Calculated properties

Os7Yb4Ge6 [Im-3m], 189Os Mössbauer resonance by DFT-r2SCAN → average isomer shift relative to a ¹⁸⁹Ir source -0.04 mm/s